isolated system of one neutral scandium atom and one neutral manganese atom, lowest electronic state found, relative to the separated-atom limit by scalar-relativistic PBE0 (remark: not checked against measurements) => pair interaction energy at an interatomic distance of 1.8 Å 0.637 eV, pair interaction energy at an interatomic distance of 2 Å 0.244 eV
isolated system of one neutral iron atom and one neutral krypton atom, lowest electronic state found, relative to the separated-atom limit by scalar-relativistic ωB97M-V (remark: not checked against measurements) => pair interaction energy at an interatomic distance of 0.25 Å 9663.6 eV, pair interaction energy at an interatomic distance of 0.3 Å 6380.1 eV, pair interaction energy at an interatomic distance of 0.35 Å 4281.7 eV, pair interaction energy at an interatomic distance of 0.4 Å 2923.9 eV, pair interaction energy at an interatomic distance of 0.45 Å 2076.0 eV, pair interaction energy at an interatomic distance of 0.5 Å 1524.4 eV
isolated system of one neutral lithium atom and one neutral chromium atom, lowest electronic state found, relative to the separated-atom limit by scalar-relativistic CCSD(T) (remark: not checked against measurements) => pair interaction energy at an interatomic distance of 1.3 Å 5.588 eV
isolated system of one neutral gallium atom and one neutral iridium atom, lowest electronic state found, relative to the separated-atom limit by scalar-relativistic PBE0 (remark: not checked against measurements) => pair interaction energy at an interatomic distance of 0.35 Å 8259.7 eV, pair interaction energy at an interatomic distance of 0.4 Å 5619.8 eV, pair interaction energy at an interatomic distance of 0.45 Å 3956.4 eV, pair interaction energy at an interatomic distance of 0.5 Å 2842.1 eV, pair interaction energy at an interatomic distance of 0.6 Å 1488.0 eV, pair interaction energy at an interatomic distance of 0.7 Å 814.3 eV
isolated system of one neutral hydrogen atom and one neutral barium atom, lowest electronic state found, relative to the separated-atom limit by scalar-relativistic LDA (remark: not checked against measurements) => pair interaction energy at an interatomic distance of 0.25 Å 743.3 eV, pair interaction energy at an interatomic distance of 0.3 Å 500.5 eV, pair interaction energy at an interatomic distance of 0.35 Å 350.8 eV, pair interaction energy at an interatomic distance of 0.4 Å 255.7 eV, pair interaction energy at an interatomic distance of 0.45 Å 192.3 eV, pair interaction energy at an interatomic distance of 0.5 Å 148.2 eV
isolated system of one neutral boron atom and one neutral niobium atom, lowest electronic state found, relative to the separated-atom limit by scalar-relativistic ωB97M-V (remark: not checked against measurements) => pair interaction energy at an interatomic distance of 0.4 Å 856.6 eV, pair interaction energy at an interatomic distance of 0.45 Å 619.1 eV, pair interaction energy at an interatomic distance of 0.5 Å 458.6 eV, pair interaction energy at an interatomic distance of 0.6 Å 266.5 eV, pair interaction energy at an interatomic distance of 0.7 Å 160.2 eV, pair interaction energy at an interatomic distance of 0.8 Å 95.89 eV
an isolated pair of neutral Y and Pt atoms, lowest electronic state found, relative to the separate atoms by scalar-relativistic LDA (remark: not checked against measurements; lacks spin-orbit coupling, which matters here) => pair interaction energy at an interatomic distance of 1.1 Å 142.4 eV, pair interaction energy at an interatomic distance of 1.2 Å 86.58 eV, pair interaction energy at an interatomic distance of 1.3 Å 51.81 eV, pair interaction energy at an interatomic distance of 1.4 Å 29.71 eV, pair interaction energy at an interatomic distance of 1.5 Å 15.63 eV, pair interaction energy at an interatomic distance of 1.6 Å 6.694 eV
isolated system of one neutral tungsten atom and one neutral gold atom, lowest electronic state found, relative to the separated-atom limit by scalar-relativistic ωB97M-V (remark: not checked against measurements) => pair interaction energy at an interatomic distance of 0.45 Å 7692.8 eV, pair interaction energy at an interatomic distance of 0.5 Å 5390.4 eV, pair interaction energy at an interatomic distance of 0.6 Å 2741.0 eV, pair interaction energy at an interatomic distance of 0.7 Å 1508.6 eV, pair interaction energy at an interatomic distance of 0.8 Å 866.7 eV, pair interaction energy at an interatomic distance of 0.9 Å 513.4 eV
an isolated pair of neutral S and Sr atoms, lowest electronic state found, relative to the separate atoms by scalar-relativistic CCSD(T) (remark: not checked against measurements) => pair interaction energy at an interatomic distance of 1.8 Å 3.290 eV, pair interaction energy at an interatomic distance of 2 Å -0.713 eV, pair interaction energy at an interatomic distance of 2.2 Å -2.513 eV
isolated system of one neutral calcium atom and one neutral arsenic atom, lowest electronic state found, relative to the separated-atom limit by scalar-relativistic r²SCAN (remark: not checked against measurements) => pair interaction energy at an interatomic distance of 1.8 Å 3.378 eV, pair interaction energy at an interatomic distance of 2 Å 0.522 eV, pair interaction energy at an interatomic distance of 2.2 Å -0.697 eV, pair interaction energy at an interatomic distance of 2.4 Å -1.441 eV
isolated system of one neutral silicon atom and one neutral manganese atom, lowest electronic state found, relative to the separated-atom limit by scalar-relativistic LDA (remark: not checked against measurements) => pair interaction energy at an interatomic distance of 1.6 Å 0.519 eV, pair interaction energy at an interatomic distance of 1.8 Å -2.183 eV, pair interaction energy at an interatomic distance of 2 Å -3.126 eV
isolated system of one neutral iodine atom and one neutral hafnium atom, lowest electronic state found, relative to the separated-atom limit by scalar-relativistic ωB97M-V (remark: not checked against measurements; lacks spin-orbit coupling, which matters here) => pair interaction energy at an interatomic distance of 1.1 Å 197.3 eV, pair interaction energy at an interatomic distance of 1.2 Å 131.9 eV, pair interaction energy at an interatomic distance of 1.3 Å 89.32 eV, pair interaction energy at an interatomic distance of 1.4 Å 60.89 eV, pair interaction energy at an interatomic distance of 1.5 Å 41.32 eV, pair interaction energy at an interatomic distance of 1.6 Å 27.48 eV
isolated system of one neutral iron atom and one neutral gallium atom, lowest electronic state found, relative to the separated-atom limit by scalar-relativistic LDA (remark: not checked against measurements) => pair interaction energy at an interatomic distance of 1.2 Å 33.51 eV, pair interaction energy at an interatomic distance of 1.3 Å 20.49 eV, pair interaction energy at an interatomic distance of 1.4 Å 11.96 eV, pair interaction energy at an interatomic distance of 1.5 Å 6.518 eV, pair interaction energy at an interatomic distance of 1.6 Å 2.886 eV, pair interaction energy at an interatomic distance of 1.8 Å -0.752 eV
isolated system of one neutral magnesium atom and one neutral yttrium atom, lowest electronic state found, relative to the separated-atom limit by scalar-relativistic r²SCAN (remark: not checked against measurements) => pair interaction energy at an interatomic distance of 0.5 Å 974.0 eV, pair interaction energy at an interatomic distance of 0.6 Å 550.5 eV, pair interaction energy at an interatomic distance of 0.7 Å 326.1 eV, pair interaction energy at an interatomic distance of 0.8 Å 207.2 eV, pair interaction energy at an interatomic distance of 0.9 Å 139.9 eV, pair interaction energy at an interatomic distance of 1 Å 97.74 eV
isolated system of one neutral helium atom and one neutral chromium atom, lowest electronic state found, relative to the separated-atom limit by scalar-relativistic CCSD(T) (remark: not checked against measurements) => pair interaction energy at an interatomic distance of 2.2 Å 0.282 eV, pair interaction energy at an interatomic distance of 2.4 Å 0.191 eV, pair interaction energy at an interatomic distance of 2.6 Å 0.127 eV, pair interaction energy at an interatomic distance of 2.8 Å 0.082 eV
isolated system of one neutral sodium atom and one neutral rubidium atom, lowest electronic state found, relative to the separated-atom limit by scalar-relativistic ωB97M-V (remark: not checked against measurements) => pair interaction energy at an interatomic distance of 0.2 Å 7811.3 eV, pair interaction energy at an interatomic distance of 0.25 Å 4909.2 eV, pair interaction energy at an interatomic distance of 0.3 Å 3215.9 eV, pair interaction energy at an interatomic distance of 0.35 Å 2190.7 eV, pair interaction energy at an interatomic distance of 0.4 Å 1551.4 eV, pair interaction energy at an interatomic distance of 0.45 Å 1138.7 eV